Si(111), with one H on each top Si atom, then modified (added HCl: 0.9 per nm²), recoil ejection of SiCl from the surface, kick along the outward normal to the group SiCl as a whole, which has 3 Si-Si bonds to the surface and whose Si lies 2.24 Å below the highest atom, 1.15 nm² cell at 0 K, one trajectory after a recoil of 9.623 eV / r2SCAN molecular dynamics / force pulling the SiCl back (at 124.09 fs) 0.22 eV/Å